First-principles data

a single W adatom at an A step (with a square microfacet) of Ag(111); RPBE (remark: the same calculation in r2SCAN+rVV10 missed its lab check on metal adatoms; the adatom is metastable, as it's lower once it enters or rearranges the surface); E_ads(step foot) relative to the gas-phase atom (negative = exothermic): -2.638 eV